First-principles data

Compound; Symmetry; Method; Remark; Formation energy [eV per atom]
TiZr2N; P6_3/mmc; r2SCAN+D3(BJ)-ATM; -; -1.0
AlInBP3; Cm; AM05; doubtful: it includes the strain energy of another functional's geometry; -0.2
AlCuF4; I-4; RPA@r2SCAN; doubtful: it includes the strain energy of another functional's geometry; -2.7
Al3Co2Ir; Cmmm; PET-OMat-S (machine-learned potential); -; -0.7